crystal  space group  method  result
cubic sodium silver bromide (Na$_6$AgBr$_8$)  Fm$\bar{3}$m  r²SCAN+rVV10  DOS(E$_F$) 0.35 per eV per atom
monoclinic LiVO(CO$_3$)  P2$_1$/c  r²SCAN+U  a-axis hole mass m$_h$,a 4.9 m_e
orthorhombic manganese copper zinc nitride (Mn$_4$CuZnN$_2$)  Amm2  DFT (r2SCAN)  Mn-3d N(E$_F$) per eV per Mn atom 0.31; Cu-3d N(E$_F$) per eV per Cu atom 0.091; Zn-3d N(E$_F$) per eV per Zn atom 0.008; N-2p N(E$_F$) per eV per N atom 0.086
orthorhombic Sc$_5$Ir$_2$Sn$_4$ intermetallic  Pbam  DFT (r2SCAN)  electron occupation of the 3d subshell per scandium atom 1.9; centroid of the occupied Sc 3d PDOS (E$_F$ = 0) -2.28 eV; electron occupation of the 5d subshell per iridium atom 8.1; centroid of the occupied Ir 5d PDOS (E$_F$ = 0) -2.98 eV; electron occupation of the 5s subshell per tin atom 1.4; centroid of the occupied Sn 5s PDOS (E$_F$ = 0) -8.00 eV